1. hafnium zirconate (HfZrO4) [Pc, no. 7], pair made of O-site C and O-site C (C_O–C_O), polar ortho. phase, Hf and Zr (001) planes stacked alternately, O site of coordination number 3, net charge +2, C1 defect symmetry: PBEsol at r2SCAN's lattice C–C bond length at the defect 1.262 Å